Calculated properties

RPBE run on Ta diffusion along the Ir(111)/Ti-terminated TiN(111) coincidence interface, surface cell ratio 16:13, misorientation 13.9°, ε1 = 0.8% and ε2 = 0.8% in TiN (remark: the same calculation in r2SCAN missed its lab check; an idealized interface; metastable, as the host can rebuild around the defect) finished: activation energy including any defect formation (along [-101]) = 3.60 eV, activation energy including any defect formation (along [1-21]) = 3.60 eV, activation energy in the easiest direction minus the bulk's = -0.52 eV, activation energy in the easiest direction minus the bulk's, plus the segregation energy = -0.35 eV
DFT (PBEsol) run on grain boundary diffusion of Ru along the Σ5 (310)[001] symmetric tilt grain boundary in fcc Rh (remark: the same calculation in r2SCAN missed its lab check; may depend on the cell's width) finished: activation energy including any defect formation (along [1-30]) = 1.70 eV
RPBE run on F diffusion along the Σ3(112)[1-10] symmetric tilt GB in fcc Ir (remark: the same calculation in r2SCAN missed its lab check) finished: activation energy including any defect formation (along [1-10]) = 1.97 eV, activation energy including any defect formation (along [11-1]) = 3.00 eV, activation energy in the easiest direction minus the bulk's = -0.84 eV, activation energy in the easiest direction minus the bulk's, plus the segregation energy = -2.15 eV
DFT (r2SCAN) run on Zn diffusion along the bcc Mo Σ5[001](210) STGB (remark: this method missed its lab check; may depend on the cell's width) finished: activation energy including any defect formation (along [001]) = 2.59 eV, activation energy including any defect formation (along [1-20]) = 3.35 eV, activation energy in the easiest direction minus the bulk's = -1.76 eV, activation energy in the easiest direction minus the bulk's, plus the segregation energy = -2.39 eV
RPBE run on P diffusion along the coincident-site Rh(111)/TaN(0001) heterointerface (N-terminated, WC-type TaN), surface cell ratio 16:13, misorientation 13.9°, ε1 = 1.5% and ε2 = 1.5% in TaN (remark: the same calculation in r2SCAN missed its lab check; an idealized interface) finished: activation energy including any defect formation (along [-101]) = 1.04 eV, activation energy including any defect formation (along [1-21]) = 1.04 eV, activation energy in the easiest direction minus the bulk's = -0.85 eV, activation energy in the easiest direction minus the bulk's, plus the segregation energy = -1.99 eV
DFT (r2SCAN) run on N diffusion along the coincidence interface of Ru(0001) with β-Si3N4(0001), surface cell ratio 25:3, misorientation 30°, ε1 = 2.6% and ε2 = 2.6% in Si3N4 (remark: this method missed its lab check; an idealized interface) finished: activation energy including any defect formation (along [2-1-10]) = 2.57 eV, activation energy including any defect formation (along [01-10]) = 2.57 eV, activation energy in the easiest direction minus the bulk's = 1.57 eV, activation energy in the easiest direction minus the bulk's, plus the segregation energy = -0.87 eV
DFT (PBEsol) run on Mn migration along the hcp Ru (11-21)[1-100] symmetric tilt GB (remark: the same calculation in r2SCAN missed its lab check) finished: activation energy including any defect formation (along [1-100]) = 3.31 eV, activation energy including any defect formation (along [11-2-6]) = 3.31 eV, activation energy in the easiest direction minus the bulk's = -1.95 eV, activation energy in the easiest direction minus the bulk's, plus the segregation energy = -2.19 eV
RPBE run on Y diffusion along the Rh(111)/Ti-terminated TiN(111) coincidence interface, surface cell ratio 16:13, misorientation 13.9°, ε1 = -0.4% and ε2 = -0.4% in TiN (remark: the same calculation in r2SCAN missed its lab check; an idealized interface) finished: activation energy including any defect formation (along [-101]) = 2.61 eV, activation energy including any defect formation (along [1-21]) = 2.61 eV, activation energy in the easiest direction minus the bulk's = -0.29 eV, activation energy in the easiest direction minus the bulk's, plus the segregation energy = -0.57 eV
RPBE run on grain boundary diffusion of Ru along the Σ5 (310)[001] symmetric tilt grain boundary in fcc Cu (remark: the same calculation in r2SCAN missed its lab check; may depend on the cell's width) finished: activation energy including any defect formation (along [1-30]) = 1.45 eV, activation energy in the easiest direction minus the bulk's = -1.17 eV, activation energy in the easiest direction minus the bulk's, plus the segregation energy = -1.24 eV
DFT (PBEsol) run on Ru diffusion along the coincident-site Cu(111)/TaN(0001) heterointerface (N-terminated, WC-type TaN), surface cell ratio 4:3, misorientation 30°, ε1 = -0.6% and ε2 = -0.6% in TaN (remark: the same calculation in r2SCAN missed its lab check; an idealized interface) finished: activation energy including any defect formation (along [-101]) = 1.91 eV, activation energy including any defect formation (along [1-21]) = 1.91 eV, activation energy in the easiest direction minus the bulk's = -0.65 eV, activation energy in the easiest direction minus the bulk's, plus the segregation energy = -0.96 eV
RPBE run on Cu self-diffusion along the coincidence interface of Cu(111) with N-terminated TiN(111), matched at 4:3 surface cells, rotated by 30°, TiN strained by -2.4% and -2.4% (remark: the same calculation in r2SCAN missed its lab check; an idealized interface) finished: activation energy including any defect formation (along [-101]) = 0.51 eV, activation energy including any defect formation (along [1-21]) = 0.51 eV
DFT (r2SCAN) run on silicon diffusion along the Σ=13 (431)[-111] symmetric tilt boundary of body-centred cubic W (remark: this method missed its lab check) finished: activation energy including any defect formation (along [-111]) = 1.58 eV, activation energy including any defect formation (along [2-57]) = 3.91 eV, activation energy in the easiest direction minus the bulk's = -3.67 eV, activation energy in the easiest direction minus the bulk's, plus the segregation energy = -4.88 eV